- wurtzite AlN, Hf(Al)-Mg(Al) complex, most stable geometry for each charge state: DD-r2SCAN (remark: not checked against measurements) minimum eigenvalue of the elastic dipole tensor P(q = +1), electron chemical potential at the VBM (positive for a defect that expands the host) 16.3 eV, middle eigenvalue of the elastic dipole tensor, charge state +1, E_F at the valence band maximum (positive for lattice expansion) 18.9 eV, maximum eigenvalue of the elastic dipole tensor P_ij for q = +1 and E_F = E_VBM (positive = expansive) 19.1 eV